Within PBE0@PBE, hexagonal lanthanum lutetium oxide (space group P6$_3$/mmc, no. 194) (at 4 GPa) is found to have a calculated energy gap of 5.74 eV. Experiment gives LaLuO3 (perovskite, Pnma) at ambient pressure an optical gap of 5.6 eV.